Calculated properties

When MnRh (Pmma) is calculated with GGA-PBEsol (remark: not the ground state; doubtful), the formation energy per atom is -0.1 eV atom⁻¹.

When B2NP (P-4m2) is calculated with vdW-DF3-opt2, the formation energy per atom is -0.5 eV atom⁻¹.

When Li2AgAuHfS4 (I222) is calculated with DFT-LDA, the formation energy per atom is -1.0 eV atom⁻¹.

When Sc2HfCu (P4/mmm) is calculated with HSE, the formation energy per atom is -0.1 eV atom⁻¹.

We ran GGA-PBEsol on SrCrF6 (R-3m) and found that its formation energy per atom is -3.0 eV atom⁻¹.

When Na3Ir3Se5S (Cm) is calculated with HSE, the formation energy per atom is -0.8 eV atom⁻¹.

When Ca3Pt4Zn (I4/mmm) is calculated with GGA-PBEsol, the formation energy per atom is -0.6 eV atom⁻¹.

We ran SCAN+rVV10 on Ga4AsPSb2 (I-4) and found that its formation energy per atom is -0.2 eV atom⁻¹.

We ran GGA-PBEsol on TiTaNb4N6 (P-6m2) and found that its formation energy per atom is -1.4 eV atom⁻¹.

We ran GGA-PBEsol on HfMoGe2 (Imm2) and found that its formation energy per atom is -0.2 eV atom⁻¹.

When Zr2CoAl8 (P4/mmm) is calculated with OFR2, the formation energy per atom is -0.5 eV atom⁻¹.

When Ag2In2Se3S (Pm) is calculated with MS0, the formation energy per atom is -0.4 eV atom⁻¹.